First-principles data

compound	symmetry	theory	result	experiment
MgSn(BO3)2	R-3	an optimally tuned hybrid (PBE-based)	tuned share of exact exchange at short range 31.5 %; spread of the Wannier function that it's tuned on 0.89 Å²	-
tetragonal ruthenium sesquisilicide	-	HSE06	calculated least direct gap 0.87 eV; calculated band gap with spin-orbit coupling 0.86 eV	band gap 0.44 eV (tetragonal, high-temperature phase, above 1200 K, high-temperature resistivity)